Computed values

Calculations on Cu2AuAsSe4 (space group I-42m) with r²SCAN yield a wavelength (dip in reflectance) of 400 nm and a reflectance (dip in reflectance) of 31 %.
With r²SCAN, we obtain for Ti4Pd5Zn (space group P4/mmm) a wavelength (dip in reflectance) of 420 nm and a reflectance (dip in reflectance) of 45 %.
Calculations on Sr5InAl8 (space group R-3m) with r²SCAN yield a wavelength (dip in reflectance) of 630 nm and a reflectance (dip in reflectance) of 53 %.
With r²SCAN, we obtain for YZrRh2 (space group P4/mmm) a wavelength (dip in reflectance) of 460 nm and a reflectance (dip in reflectance) of 37 %.
With r²SCAN, we obtain for BaAuInGa2 (space group Imm2) a wavelength (dip in reflectance) of 470 nm and a reflectance (dip in reflectance) of 52 %.
With r²SCAN, we obtain for ZrNi4Al8 (space group I4/mmm) a wavelength (dip in reflectance) of 390 nm and a reflectance (dip in reflectance) of 45 %.
Calculations on K4Ag3Br10 (space group I4/mmm) with r2SCAN+rVV10 yield a wavelength (dip in reflectance) of 430 nm and a reflectance (dip in reflectance) of 1 %.
Calculations on Cu2SnTe3 (space group Imm2) with r2SCAN+rVV10 yield a wavelength (dip in reflectance) of 700 nm and a reflectance (dip in reflectance) of 30 %.
Calculations on Y3C5 (space group P4/mmm) with r²SCAN yield a wavelength (dip in reflectance) of 420 nm and a reflectance (dip in reflectance) of 16 %.
Calculations on YSc2AgC (space group P4/mmm) with r²SCAN yield a wavelength (dip in reflectance) of 660 nm and a reflectance (dip in reflectance) of 42 %.
With r²SCAN, we obtain for Ti3B4 (space group Immm) a wavelength (dip in reflectance) of 540 nm and a reflectance (dip in reflectance) of 46 %.
Calculations on CeIrGeH (space group P-6m2) with r²SCAN yield a wavelength (dip in reflectance) of 400 nm and a reflectance (dip in reflectance) of 34 %.
With r²SCAN, we obtain for Y6SnS5 (space group C2/m) a wavelength (dip in reflectance) of 660 nm and a reflectance (dip in reflectance) of 26 %.
With r2SCAN+rVV10, we obtain for NiBi3 (space group Pnma) a wavelength (dip in reflectance) of 540 nm and a reflectance (dip in reflectance) of 56 %.
Calculations on Pd3AuTe6 (space group R3) with r2SCAN+rVV10 yield a wavelength (dip in reflectance) of 660 nm and a reflectance (dip in reflectance) of 61 %.
Calculations on Au2InGaSe4 (space group I-4) with r2SCAN+rVV10 yield a wavelength (dip in reflectance) of 480 nm and a reflectance (dip in reflectance) of 25 %.